First-principles data

Within DFT (LDA), CoNi3Si4 in R3, no. 146 is found to have an average DOS within approximately ±0.2 eV of the Fermi level of 0.321 states/eV per atom.
HfSnO4 in Cmmm, no. 65 (+3% (001) biaxial strain, out-of-plane dimension fixed) was studied in HSE06@PBE, where its calculated band gap equals 3.7 eV.
Na2ZnGe in Cmcm, no. 63 (under +2.4% shear between [010] and [100]) was studied in WC (remark: doubtful), where its average DOS within approximately ±0.2 eV of the Fermi level equals 0.088 states/eV per atom.
Within DFT (PBEsol), Rb2AgInCl6 double perovskite is found to have a calculated direct gap Eg,dir of 0.764 eV.
SiTi in Fm-3m, no. 225 (-1.5% isotropic strain within the (001) plane) was studied in DFT (r2SCAN), where its calculated band gap equals 0.0 eV. Experiment gives unstrained SiTi (Pnma) a band gap of 0 eV (metallic, no gap).
Sn4S2SeTe in Pm, no. 6 was studied in MS2 (remark: doubtful: it includes the strain energy of another functional's geometry), where its ΔEf equals -0.4 eV per atom.
Ba3SrZr2O8 in Amm2, no. 38 (uniaxial [001] strain of +3%, laterally clamped) was studied in DFT (PBEsol), where its calculated band gap equals 3.2 eV.
Within rev-vdW-DF2, CrVSe2Te2 in P-6m2, no. 187 (+3% (0001) biaxial strain, out-of-plane dimension fixed) is found to have a total magnetic moment per atom of 0.5 Bohr magnetons per atom.
Sn2ZrTiO6 in P4mm, no. 99 was studied in rSCAN, where its hole effective mass mh* harmonically averaged over directions equals 0.502 m_0.
ordered Cd0.5Hg0.5Cl2 in P-4m2, no. 115 was studied in PBE+D3(BJ), where its volumetric mass density equals 4.787 g/cm3, its mean nearest-neighbour distance equals 2.537 angstrom, its cell parameter a equals 4.402 angstrom and its average Cl-site bond length (2 nearest neighbors) equals 2.537 angstrom.
NiHgO4 in Amm2, no. 38 was studied in DFT (LDA), where its average DOS within approximately ±0.2 eV of the Fermi level equals 0.500 states/eV per atom and its highest spin moment of any atom equals 0.000 μB.
WNb6 in Fmmm, no. 69 (uniaxial [100] strain of +2.4%, laterally clamped) was studied in MACE-MPA-0 (machine-learned potential), where its strain energy equals 9.399 meV/atom and its uniaxial stress (tension positive) equals 6.795 GPa.